First-principles data

Calculations on LaSbS3 (space group P21/c) with r2SCAN+rVV10 yield an elastic stiffness C46 of -1.4 GPa. With DFT-r2SCAN, we obtain for K2CdTl3 (space group Cm) a reflectance at 450 nm of 59 %, a reflectance at 550 nm of 53 %, a reflectance at 633 nm of 47 % and a reflectance at 650 nm of 47 %. With DFT-r2SCAN, we obtain for lanthanum orthovanadate (space group P4/nbm) a size of the V NMR quadrupolar coupling C_Q of 7.75 MHz, a highest ν_NQR(V) of 1.66 MHz, an oxygen electric field gradient (V_zz) of -3.54 ×10²¹ V/m², an O quadrupolar asymmetry parameter η_Q of 0.66, a size of the O NMR quadrupolar coupling C_Q of 2.19 MHz and a highest ν_NQR(O) of 0.613 MHz. Calculations on Fe4Ir2AlSi (space group P-4m2) with DFT-r2SCAN yield a formation energy per atom of -0.41 eV atom⁻¹. Calculations on Mg2Pd4AuSb (space group R-3m) with DFT-r2SCAN yield a density of states at the Fermi level of 0.35 per eV per atom. Calculations on Rb2BrClF8 (space group Immm) with DFT-r2SCAN yield an electron effective mass m* of 11.00 m0. Calculations on Ag2(BF4)F2 (space group Pmc21) with DFT-r2SCAN yield a plasma frequency of 0.87 eV, a square root of the mean-square Fermi velocity of 1.35 ×10⁵ m/s, a bulk resistivity × electron mean free path of 97.7 ×10⁻¹⁶ Ω m², a lowest plasma frequency ω_p of 0.19 eV, a highest plasma frequency ω_p in any direction of 1.15 eV and a ρλ product along the best axis of 60.9 ×10⁻¹⁶ Ω m². With DFT-r2SCAN, we obtain for SmCuIn (space group P-62m) a n(In 5p) per atom summed over filled states of 2.4 and a DOS-weighted average of E − E_F over occupied In 5p states of -2.30 eV. With r2SCAN+rVV10 shifted to the HSE06 gap, we obtain for C2H8N6O2 (space group Pna21) an index of refraction along a at a wavelength of 589 nm of 1.71, a refractive index for 589 nm light polarised parallel to the b-axis of 1.60 and a n_c(589 nm) of 1.62. With DFT-r2SCAN, we obtain for Ca6Ga5 (space group Immm) a Bader volume averaged over Ca sites of 16.1 Å^3 and a Bader volume averaged over Ga sites of 38.8 Å^3. Calculations on Rb3VTeSe3 (space group R3m) with r2SCAN+rVV10 yield a volume of 35.0 Å³/atom. Calculations on Sr2RhGa3 (space group P63/mmc) with DFT-r2SCAN yield a n(Rh 4d) per atom summed over filled states of 8.5, a DOS-weighted average of E − E_F over occupied Rh 4d states of -2.17 eV, a n(Ga 4s) per atom summed over filled states of 1.3, a DOS-weighted average of E − E_F over occupied Ga 4s states of -6.09 eV, a n(Ga 4p) per atom summed over filled states of 2.5 and a DOS-weighted average of E − E_F over occupied Ga 4p states of -2.41 eV. Calculations on Rh7Sn3B2 (space group Cmmm) with DFT-r2SCAN yield a plasma frequency of 2.13 eV, a square root of the mean-square Fermi velocity of 2.72 ×10⁵ m/s, a bulk resistivity × electron mean free path of 32.2 ×10⁻¹⁶ Ω m², a lowest plasma frequency ω_p of 1.49 eV, a highest plasma frequency ω_p in any direction of 2.68 eV and a ρλ product along the best axis of 22.6 ×10⁻¹⁶ Ω m². Calculations on C30H32N2O2S2Si2 (space group P-1) with r2SCAN+rVV10 yield a nearest-neighbour H–C distance of 1.08 Å, a minimum C–C interatomic distance of 1.22 Å, a nearest-neighbour N–C distance of 1.31 Å, a nearest-neighbour C–O distance of 1.35 Å, a nearest-neighbour C–S distance of 1.73 Å and a nearest-neighbour Si–C distance of 1.83 Å. With r2SCAN+SOC, we obtain for LiSc2SbO6 (space group R3) a spin-orbit-induced spin splitting in the valence band of 3 meV and a conduction-band spin splitting of 0.00 meV. Calculations on TmMg2 (space group P63/mmc) with DFT-r2SCAN yield a reflectance at 450 nm of 58 %, a reflectance at 550 nm of 47 %, a reflectance at 633 nm of 52 % and a reflectance at 650 nm of 56 %.